Calculations on the (100) surface of TiFeB2 in Pmn2_1 (thickness t = 4.5 Å) with DFT (PBE) (remark: not the ground state) yield a surface energy of 3.05 J/m2.
With r2SCAN meta-GGA, we obtain for the (100) surface of NbWO4 in Cmmm (thickness t = 14.1 Å) (remark: doubtful: it includes the strain energy of another functional's geometry) a surface energy of 1.53 J/m2.
Calculations on the (101) surface of indium monotelluride (InTe) in I4/mcm (thickness t = 10.7 Å) with optB88-vdW (remark: doubtful: it includes the strain energy of another functional's geometry) yield a surface energy of 0.49 J/m2.
With MACE-MPA-0 (machine-learned potential), we obtain for the (100) surface of calcium copper oxychloride (Ca2CuO2Cl2) in I4/mmm (thickness t = 5.7 Å) a surface energy of 0.89 J/m2.
Calculations on the (110) surface of NaLiGaH2 in I4mm (4.3 Å film) with DFT (PBE) yield a surface energy of 0.32 J/m2.
Calculations on the (001) surface of YNbO4 in P2/c (13.1 Å film) with DFT (PBEsol) yield a surface energy of 1.03 J/m2.
With PET-OMat-S (machine-learned potential), we obtain for the (11-20) surface of CaZrNP in R3m (thickness t = 5.3 Å) a surface energy of 1.03 J/m2.
Experiment gives Co (Fm-3m) a mean surface energy of 1.95 J/m² (solid at melting point). With DFT (PBE), we obtain for the (110) surface of cobalt (Co) in Fm-3m (thickness t = 3.7 Å) a surface energy of 2.47 J/m2.
With DFT (PBEsol), we obtain for the (100) surface of Cr3GeN in P-42_1m (thickness t = 10.6 Å) (remark: doubtful: it includes the strain energy of another functional's geometry) a surface energy of 2.44 J/m2.
With WC, we obtain for the (001) surface of rock-salt indium nitride (thickness t = 7.0 Å) (remark: doubtful: it includes the strain energy of another functional's geometry) a surface energy of 0.91 J/m2.
Calculations on the (10-10) surface of MoGe in P6/mmm (thickness t = 15.6 Å) with PET-MAD-S 1.6 (machine-learned potential) yield a surface energy of 2.23 J/m2.
Calculations on the (100) surface of beta-cesium chromium trichloride (thickness t = 12.4 Å) with DFT (PBEsol) (remark: not the ground state) yield a surface energy of 0.12 J/m2.
Calculations on the (100) surface of LaSi2TaO8 in I-4m2 (thickness t = 3.4 Å) with DFT (PBE) (remark: doubtful: it includes the strain energy of another functional's geometry) yield a surface energy of 0.77 J/m2.
Calculations on the (11-20) surface of TaNbN2 in P-6m2 (7.4 Å film) with PET-OMAD-S (machine-learned potential) yield a surface energy of 2.95 J/m2.
Calculations on the (100) surface of matlockite-type SrFBr (thickness t = 6.3 Å) with PET-OMat-S (machine-learned potential) yield a surface energy of 0.45 J/m2.
Measurements on SiO2 (amorphous, fused silica) find a mean surface energy of 0.3 J/m² (approximate, solid-vapour). With DFT (PBEsol), we obtain for the (100) surface of silica (SiO2) in Pna2_1 (thickness t = 5.1 Å) a surface energy of 0.71 J/m2.
Calculations on the (101) surface of Mo2Co in I4/mcm (thickness t = 5.5 Å) with DFT (PBE) (remark: doubtful: it includes the strain energy of another functional's geometry) yield a surface energy of 3.07 J/m2.
Calculations on the (010) surface of RuNiGeSi in Pmn2_1 (thickness t = 5.5 Å) with r2SCAN meta-GGA yield a surface energy of 2.37 J/m2.
With DFT (PBEsol), we obtain for the (11-20) surface of AlBN2 in P3m1 (7.1 Å film) (remark: doubtful: it includes the strain energy of another functional's geometry) a surface energy of 0.96 J/m2.
Experiment gives Pb (fcc, Fm-3m) a mean surface energy of 0.61 J/m² (best value, extrapolated to 0 K). With DFT-LDA, we obtain for the (0001) surface of hcp lead (thickness t = 8.8 Å) a surface energy of 0.54 J/m2.
Calculations on the (010) surface of ordered TaAs0.5P0.5 in Imm2 (thickness t = 5.1 Å) with PET-MAD-S 1.6 (machine-learned potential) yield a surface energy of 2.77 J/m2.
Calculations on the (0001) surface of delta-Pd2Al3 in P-3m1 (5.2 Å film) with DFT-LDA (remark: doubtful: it includes the strain energy of another functional's geometry) yield a surface energy of 1.57 J/m2.
Calculations on the (001) surface of rhodium germanide (RhGe) in Pnma (thickness t = 16.1 Å) with CHGNet 0.3.0 (machine-learned potential) yield a surface energy of 0.79 J/m2.
With DFT (PBEsol), we obtain for the (110) surface of CuSn4 in Ccce (thickness t = 5.7 Å) (remark: doubtful: it includes the strain energy of another functional's geometry) a surface energy of 0.57 J/m2.
With PET-OMat-S (machine-learned potential), we obtain for the (001) surface of WAl12 in Im-3 (thickness t = 7.5 Å) a surface energy of 1.17 J/m2.
Calculations on the (100) surface of W3Ge2Si4 in Fmm2 (thickness t = 6.9 Å) with SevenNet-0 (machine-learned potential) yield a surface energy of 1.12 J/m2.
Calculations on the (11-20) surface of Ti2CN in R-3m (9.0 Å film) with DFT (PBEsol) yield a surface energy of 3.52 J/m2.
Calculations on the (100) surface of GePb2 in I-4m2 (thickness t = 4.7 Å) with PW91 (remark: doubtful: it includes the strain energy of another functional's geometry) yield a surface energy of 0.23 J/m2.
With DFT (PBE), we obtain for the (010) surface of ordered NbAs0.5P0.5 in Imm2 (thickness t = 3.4 Å) a surface energy of 1.79 J/m2.
With MACE-MPA-0 (machine-learned potential), we obtain for the (11-20) surface of wurtzite cadmium selenide in P6_3mc (thickness t = 4.3 Å) a surface energy of 0.20 J/m2.
Calculations on the (100) surface of Co4Pd3 in C2/m (thickness t = 15.6 Å) with DFT (PBEsol) yield a surface energy of 2.28 J/m2.
Measurements on Bi (phase not stated) find a mean surface energy of 0.55 J/m² (523 K, approximate value). With DFT-LDA, we obtain for the (0001) surface of rhombohedral Bi in R-3m (15.5 Å film) (remark: doubtful: it includes the strain energy of another functional's geometry) a surface energy of 0.32 J/m2.